DFT results

When a (001)-oriented orthorhombic Nb2B3 surface [Cmcm] (slab thickness = 9.3 Å) is calculated with r2SCAN+SOC (remark: doubtful: it includes the strain energy of another functional's geometry), the surface energy is 3.11 J/m².

We ran r2SCAN+D3(BJ)-ATM on a (001)-oriented monoclinic LaBiO4 surface [C2/c] (slab thickness = 8.3 Å) and found that its surface energy is 1.17 J/m².

When a (010)-oriented monoclinic BaSn5Te6 surface [C2/m] (slab thickness = 13.6 Å) is calculated with OFR2 (remark: doubtful: it includes the strain energy of another functional's geometry), the surface energy is 0.33 J/m².

We ran DFT (PBEsol) on the (10-10) surface of Ba2PdAu6Si [R-3m] (7.6 Å film) and found that its surface energy is 0.81 J/m².

We ran EAM (force field) on a (001)-oriented monoclinic Fe2Pd5 surface [C2/c] (slab thickness = 3.5 Å) and found that its surface energy is 2.02 J/m².

When the (100) surface of Y2Pd2Cu3 [C2/m] (4.4 Å film) is calculated with SG4 (remark: doubtful: it includes the strain energy of another functional's geometry), the surface energy is 1.35 J/m².

When a (001)-oriented tetragonal Rh5Pt4 surface [I4/mmm] (slab thickness = 3.8 Å) is calculated with PET-OMat-S (machine-learned potential), the surface energy is 2.15 J/m².

We ran HSE06 hybrid DFT on the (100) surface of WP2 [Cmc21] (7.9 Å film) (remark: doubtful: it includes the strain energy of another functional's geometry) and found that its surface energy is 2.77 J/m².

When a (101)-oriented tetragonal YSc4Pd5 surface [P4/mmm] (slab thickness = 6.5 Å) is calculated with MACE-MPA-0 (machine-learned potential), the surface energy is 1.34 J/m².

We ran HISS on a (100)-oriented tetragonal Mn2Fe5Al surface [I4/mmm] (slab thickness = 5.8 Å) (remark: doubtful: it includes the strain energy of another functional's geometry) and found that its surface energy is 0.81 J/m².

When a (11-20)-oriented hexagonal ordered ZrSb0.5P0.5 surface [P63/mmc] (slab thickness = 3.8 Å) is calculated with DFT (PBEsol), the surface energy is 1.40 J/m².

When the (100) surface of WTiSiGe3 [C2] (4.2 Å film) is calculated with r2SCAN+SOC (remark: doubtful: it includes the strain energy of another functional's geometry), the surface energy is 1.10 J/m².

When a (100)-oriented monoclinic Nb2WMo8 surface [C2/m] (slab thickness = 7.8 Å) is calculated with MACE-MPA-0 (machine-learned potential), the surface energy is 2.96 J/m².

We ran PET-OMat-S (machine-learned potential) on a (10-10)-oriented trigonal Li3NdBi2 surface [P-3m1] (slab thickness = 8.1 Å) and found that its surface energy is 0.72 J/m².

When a (11-20)-oriented rhombohedral tungsten diboride surface [R-3m] (slab thickness = 11.7 Å) is calculated with HISS+SOC (remark: doubtful: it includes the strain energy of another functional's geometry), the surface energy is 3.83 J/m².

We ran SevenNet-0 (machine-learned potential) on a (110)-oriented orthorhombic Sc2SiSe surface [Cmcm] (slab thickness = 7.6 Å) and found that its surface energy is 1.09 J/m².

We ran DFT (PBEsol) on the (110) surface of NiAu2 [I4/mmm] (4.0 Å film) and found that its surface energy is 1.54 J/m².

When a (110)-oriented cubic Cr2Al3 surface [P4132] (slab thickness = 9.1 Å) is calculated with DFT (PBEsol), the surface energy is 2.36 J/m².

When the (10-11) surface of W6Ni7 [R-3m] (8.0 Å film) is calculated with vdW-DF3-opt1 (remark: doubtful: it includes the strain energy of another functional's geometry), the surface energy is 3.30 J/m².

We ran MS1 on the (110) surface of Hf2TaRu [P4/mmm] (6.8 Å film) (remark: doubtful: it includes the strain energy of another functional's geometry) and found that its surface energy is 2.20 J/m².

We ran HSE06 hybrid DFT on a (100)-oriented orthorhombic YTaIr2Sb2 surface [Pmn21] (slab thickness = 11.2 Å) (remark: doubtful: it includes the strain energy of another functional's geometry) and found that its surface energy is 1.67 J/m².

When a (10-10)-oriented trigonal LiCrSe2 surface [P-3m1] (slab thickness = 9.5 Å) is calculated with LDA+U (remark: doubtful: it includes the strain energy of another functional's geometry), the surface energy is 0.82 J/m².

We ran r2SCAN meta-GGA on a (110)-oriented orthorhombic titanium monoselenide surface [Pnma] (slab thickness = 9.0 Å) and found that its surface energy is 1.30 J/m².

We ran HSE06 hybrid DFT on a (101)-oriented tetragonal Ti3Ru2Pt surface [P4/mmm] (slab thickness = 11.7 Å) (remark: doubtful: it includes the strain energy of another functional's geometry) and found that its surface energy is 2.52 J/m².